Computed values

crystal  space group  system  theory  remark  result
ZnSiO3  #44  (100) in-plane biaxial strain of -2.4%  PBEsol  -  average electron effective mass 0.35 m_e
Zr2CN  #156  -  PBE  -  calculated band-gap energy 0.00 eV
GaTaCGe  P3m1  at 1.5 GPa  PBEsol  -  density of electronic states g(E) within roughly 0.2 eV on either side of the Fermi level 0.373 states/eV per atom
CdHgZnTe3  #8  -  Stillinger-Weber (force field)  -  lowest q = 0 optical phonon frequency ν_opt (minus sign if imaginary) 53.61 cm^-1
Pb2ZrTiO6  Amm2  -  PBEsol  -  lowest q = 0 optical phonon frequency ν_opt (minus sign if imaginary) -49.24 cm^-1
C16 Zr2Ni  I4/mcm  -  PBEsol  -  density of electronic states g(E) within roughly 0.2 eV on either side of the Fermi level 1.025 states/eV per atom
face-centered cubic Pb  -  -  r2SCAN  doubtful  density of electronic states g(E) within roughly 0.2 eV on either side of the Fermi level 0.486 states/eV per atom
Bi3SbSe6  #166  -  PBE+D3(BJ)  doubtful: the gap is so narrow that the bands may be crossed or inverted  calculated minimum direct energy gap 0.021 eV
ordered Ba0.5Sr0.5PbO3  #123  -  r2SCAN  doubtful  density of electronic states g(E) within roughly 0.2 eV on either side of the Fermi level 0.076 states/eV per atom
ZrVSe4  #7  (001) in-plane biaxial strain of -1.2%  HSE06  -  calculated band-gap energy 0.00 eV
HfMoFe2Sb2  #160  (0001) in-plane biaxial strain of +1%  PBEsol  -  average volume per atom 17.3 Å3/atom
Zr5Al2C3  #166  (0001) in-plane biaxial strain of +1%  PBEsol  -  cell parameter a 3.335 Å; lattice parameter c 51.13 Å; volumetric mass density 5.526 g cm⁻³; average nearest-neighbor distance 2.433 Å; shortest C nearest-neighbour distance 2.249 Å; d_max from C to its first coordination shell 2.379 Å
Zr4CoPt3Si4  #6  -  PBE  -  density of electronic states g(E) within roughly 0.4 eV on either side of the Fermi level 0.447 states/eV per atom
InAgO  P4/mmm  -  PBEsol  -  C44 2.79 GPa
Co5Ni3Ge4  #25  -  PBEsol  -  ΔHf -0.23 eV per atom
beta-K2CO3  -  -  HSE06@PBE  -  calculated minimum direct energy gap 5.874 eV